Computed values

formula & space group & case & method & largest lasting moment of a d shell in the paramagnet [μB] & largest instantaneous moment of a d shell [μB] \\
\hline
CaMnF6 & Fm-3m & Ga substituting for Mn, 1 in 4 & PBEsol+DMFT & 2.944 & 3.114 \\